## Cu₂SrSi₂ in I4/mmm
r2SCAN meta-GGA results
crystal density: 5.22 g cm⁻³
energy above the convex hull of competing phases: 16 meV atom⁻¹
cohesive energy: 4.16 eV atom⁻¹
density of states at the Fermi energy: 0.31 per eV per atom

## Ga₂CaSiAs₄ in I-42m
r2SCAN meta-GGA results
crystal density: 4.24 g cm⁻³
energy above the convex hull of competing phases: 175 meV atom⁻¹
cohesive energy: 3.42 eV atom⁻¹

## Au₄YCs in P6/mmm
r2SCAN meta-GGA results
crystal density: 9.91 g cm⁻³
energy above the convex hull of competing phases: 35 meV atom⁻¹
cohesive energy: 3.68 eV atom⁻¹
density of states at the Fermi energy: 0.26 per eV per atom

## AlAgMn₂ in P4/mmm
r2SCAN meta-GGA results
crystal density: 6.59 g cm⁻³
energy above the convex hull of competing phases: 76 meV atom⁻¹
cohesive energy: 3.33 eV atom⁻¹
density of states at the Fermi energy: 0.46 per eV per atom

## Ti₂SiN in P6₃/mmc
r2SCAN meta-GGA results
crystal density: 4.68 g cm⁻³
energy above the convex hull of competing phases: 59 meV atom⁻¹
cohesive energy: 6.02 eV atom⁻¹
density of states at the Fermi energy: 0.32 per eV per atom

## NiAg6Au17 in Immm
r2SCAN meta-GGA results
crystal density: 16.35 g cm⁻³
energy above the convex hull of competing phases: 26 meV atom⁻¹
cohesive energy: 3.37 eV atom⁻¹
density of states at the Fermi energy: 0.26 per eV per atom

## MgSc8SiS10 in P-1
r2SCAN meta-GGA results
crystal density: 3.07 g cm⁻³
energy above the convex hull of competing phases: 30 meV atom⁻¹
cohesive energy: 5.41 eV atom⁻¹
density of states at the Fermi energy: 0.26 per eV per atom

## BiRh₂Sb in Pmn2₁
r²SCAN+rVV10 results
crystal density: 11.53 g cm⁻³
energy above the convex hull of competing phases: 8 meV atom⁻¹
cohesive energy: 4.61 eV atom⁻¹
density of states at the Fermi energy: 0.37 per eV per atom